DFT results

* VAl (space group P-6m2): LDA mean density of states in a window of roughly ±0.2 eV centred on EF 0.685 states/eV per atom